Simulation summary

According to GGA-PBE, the tetragonal rutile vanadium dioxide(001) surface (7.1 Å slab) has a D(E) averaged from about 0.2 eV below to about 0.2 eV above EF of 0.450 states/eV per atom, a spin polarisation near the Fermi level of 96.40 % and a max. atomic spin moment ms of 0.994 μB.
According to MACE-MPA-0 (machine-learned potential), neutral interstitial oxygen (O_i) in BaPtP (#198) (24 atoms per supercell, pure elements as reference) has a defect formation energy of -2.93 eV.
At the GGA-PBEsol level, the (001) surface of GaCl2 (Pnna) (9.5 Å film) shows an IP of 6.95 eV.
According to PBE+D4, the (11-20) surface of ZnSiBi2 (R3m) (9.0 Å film) (remark: doubtful: it includes the strain energy of another functional's geometry) has a surface formation energy of 0.46 J m⁻².